Calculated properties

r2SCAN gives Hg-doped GaN (P63mc, 2.78% of Ga sites substituted, 1.2×10²¹ cm⁻³) (neutral dopants in a periodic supercell, undoped r2SCAN lattice parameters, without SOC) (remark: not checked against measurements; its carriers are neither clearly free nor bound) a supercell magnetic moment per dopant atom of 1 Bohr magnetons, a Hg local moment of 0.08 Bohr magnetons and a spin moment on the atoms adjacent to Hg of 0.47 Bohr magnetons.
LAK on r²SCAN+rVV10 geometries gives hexagonal 2H-MoTe$_2$ (P63/mmc) with Te sites 2.08% occupied by Br (5.4×10²⁰ dopants/cm³) (bulk layered, fixed cell of the undoped crystal (r2SCAN+rVV10), periodic neutral dopants, mirror-only m site, SOC excluded) (remark: not checked against measurements; another form is close in energy, and other methods may prefer it) a supercell magnetic moment per dopant atom of 1 Bohr magnetons, a Br local moment of 0.02 Bohr magnetons and a spin moment on the atoms adjacent to Br of 1.41 Bohr magnetons.
TASK on r²SCAN geometries predicts that Mn-doped 3C-SiC (F-43m) with 3.12% of the C sites substituted (1.5×10²¹ cm⁻³) (neutral dopant array, unrelaxed cell (undoped r2SCAN lattice), site symmetry m, SOC off) (remark: not checked against measurements; another form is close in energy, and other methods may prefer it) has a supercell magnetic moment per dopant atom of 1 Bohr magnetons, a Mn local moment of 1.44 Bohr magnetons and a spin moment on the atoms adjacent to Mn of -0.20 Bohr magnetons.
TASK on r²SCAN geometries predicts that W-doped α-Ga$_2$O$_3$ (space group R-3c), 1.56% W on the Ga sublattice, 6.5×10²⁰ cm⁻³ (neutral dopants in a periodic supercell, undoped r2SCAN lattice parameters, without SOC) (remark: not checked against measurements) has a supercell magnetic moment per dopant atom of 3 Bohr magnetons, a W local moment of 2.39 Bohr magnetons and a spin moment on the atoms adjacent to W of 0.01 Bohr magnetons.
LAK on r²SCAN geometries gives heavily carbon-doped GaSb (F-43m, 1.1×10²¹ dopant atoms/cm³ on 6.25% of the gallium sites) (neutral dopant repeated periodically, cell clamped at the dopant-free r2SCAN+rVV10 lattice, SO coupling ignored) (remark: not checked against measurements; its carriers are neither clearly free nor bound) a supercell magnetic moment per dopant atom of 0.22 Bohr magnetons, a C local moment of 0.02 Bohr magnetons and a spin moment on the atoms adjacent to C of 0.08 Bohr magnetons.
r²SCAN on r²SCAN+rVV10 geometries gives HfS2 (P-3m1) with P on 1.04% of the S sites (3.1×10²⁰ cm⁻³) (ordered uncharged dopants in a bulk layered crystal, r2SCAN+rVV10-optimized lattice of the undoped material, spin-orbit effects ignored) (remark: not checked against measurements) a supercell magnetic moment per dopant atom of 1 Bohr magnetons, a P local moment of 0.30 Bohr magnetons and a spin moment on the atoms adjacent to P of 0.03 Bohr magnetons.
HSE06 on r²SCAN geometries predicts that cubic SrTiO3 (Pm-3m) with W on 12.5% of the Ti sites (2.1×10²¹ cm⁻³) (periodic array of neutral dopants, at the undoped r2SCAN lattice, no spin-orbit coupling) (remark: not checked against measurements; unreliable, as the coarse k-mesh may polarize the carriers falsely) has a supercell magnetic moment per dopant atom of 1.38 Bohr magnetons, a W local moment of 0.53 Bohr magnetons and a spin moment on the atoms adjacent to W of -0.04 Bohr magnetons.
TASK on r²SCAN geometries predicts that AlSb (F-43m) with Ge on 1.56% of the Al sites (2.7×10²⁰ cm⁻³) (periodic array of neutral dopants, at the undoped r2SCAN+rVV10 lattice, no spin-orbit coupling) (remark: not checked against measurements) has a supercell magnetic moment per dopant atom of 0.90 Bohr magnetons, a Ge local moment of 0.15 Bohr magnetons and a spin moment on the atoms adjacent to Ge of 0.35 Bohr magnetons.
TASK on r²SCAN geometries predicts that O-doped 3C-SiC (F-43m) with 3.12% of the Si sites substituted (1.5×10²¹ cm⁻³) (periodic dopants (q = 0, site sym. mm2), undoped r2SCAN cell, w/o SOC) (remark: not checked against measurements) has a supercell magnetic moment per dopant atom of 2 Bohr magnetons, an O local moment of 0.14 Bohr magnetons and a spin moment on the atoms adjacent to O of 0.85 Bohr magnetons.
TASK on r²SCAN geometries gives In-site-doped InGaZnO$_4$ (R3m, Nb/(Nb + In) = 6.25 at.%, N_Nb = 7.7×10²⁰ cm⁻³) (Ga and Zn each in their own layers, supercell of neutral dopants, lattice constants from undoped r2SCAN, 3m dopant site, SOC not included) (remark: not checked against measurements; another form is close in energy, and other methods may prefer it; dopant states pin the Fermi level, so the carrier count is an estimate) a supercell magnetic moment per dopant atom of 1 Bohr magnetons, a Nb local moment of 0.85 Bohr magnetons and a spin moment on the atoms adjacent to Nb of -0.07 Bohr magnetons.
HSE06 on r²SCAN geometries gives heavily tin-doped AlAs (F-43m, 1.4×10²¹ dopant atoms/cm³ on 6.25% of the aluminum sites) (neutral dopants in a periodic supercell, undoped r2SCAN lattice parameters, without SOC) (remark: not checked against measurements; unreliable, as the coarse k-mesh may polarize the carriers falsely) a supercell magnetic moment per dopant atom of 0.74 Bohr magnetons, a Sn local moment of 0.07 Bohr magnetons and a spin moment on the atoms adjacent to Sn of 0.08 Bohr magnetons.